Simulation summary

Formula & Symmetry & experiment & Theory & Theoretical VBM–CBM gap [eV] \\
\hline
SrCd2Sb2 & P-3m1 & - & HSE06 & 0.6 \\
rhombohedral lead zirconate & R3c & - & HSE06 & 4.1 \\
lithium orthoniobate & C2/m & - & HSE06 & 5.4 \\
double perovskite Ba$_2$MgTeO$_6$ & - & - & DD-r2SCANH with spin-orbit coupling & 5.3 \\
lithium ozonide & P4$_2$nm & - & r2SCAN+rVV10 & 1.4 \\
beta-boron oxide & - & B2O3 (amorphous): optical gap 7.2 eV (UV absorption edge) & DD-r2SCANH & 12.9 \\
potassium auride & Fm$\bar{3}$m & - & HSE06 & 2.6 \\
K$_2$ZnH$_2$O & Cmcm & - & GW (G0W0 from HSE06) & 5.4 \\
LiMnAs & P4/nmm & - & HSE06 & 1.4 \\
BiTiO$_3$ & Pnma & - & r2SCAN+U+rVV10 & 1.2 \\
ZnAl2Se4 & C2/m & ZnAl2Se4 (I-4): band gap 3.5 eV (single crystal, 298 K) & DD-RSH-CAM with spin-orbit coupling & 1.9 \\
Cd$_3$Cr$_9$AsS$_{15}$ & Pm & - & HSE06 & 0.4 \\
Ti$_4$O$_3$N$_2$ & P4/nmm & - & r²SCAN & 0.0 \\
La$_{12}$Ni$_6$Sn & Im$\bar{3}$ & - & r²SCAN & 0.0 \\
Sr$_3$O$_2$ & P$\bar{1}$ & - & r²SCAN & 0.0 \\
ordered BaTe$_{0.2}$S$_{0.8}$ & I4/m & - & HSE06 & 2.7 \\